Calculated properties

| Formula | System | Functional | Remark | Result |
|---|---|---|---|---|
| O-precovered W(110) (θ = 0.5 ML, threefold hollows, 2×1 structure) | reaction HfCl4 → HfCl3* + Cl* at a full inhibitor layer of aniline (bound by aniline → C6H6N* + ½ H2; 3.5 per nm²), less one molecule per cell,, supercell area of 1.70 nm² | rev-vdW-DF2//r2SCAN+rVV10 | not checked against measurements | ΔEr for forming the adsorbed products from the non-interacting reactants -1.12 eV |
| amorphous HfO2 with 6.7 OH per nm² | reaction O-H* + Hf(NMe2)4 → O-Hf(NMe2)3* + HNMe2 (Hf(NMe2)4 = tetrakis(dimethylamido)hafnium) at a full inhibitor layer of CF3C2H4SH (bound by CF3C2H4SH + OH* → C3H4SF3* + H2O; 3.3 per nm²), 1.19 nm² cell, gas at 10 Pa | transition-state theory on ωB97M-V//r2SCAN+rVV10 | not checked against measurements; an unconfirmed saddle; one patch of a glass that a learned potential made; with estimated vibrations | Arrhenius activation energy of the surface reaction starting from the adsorbed state at 250 °C 0.38 eV; log10(k/s⁻¹) from the adsorbed state at 250 °C 3.5; decadic logarithm of the reverse reaction rate constant, k in s⁻¹, at 250 °C 10.9; log10 of the reactive uptake coefficient at 250 °C -8.1 |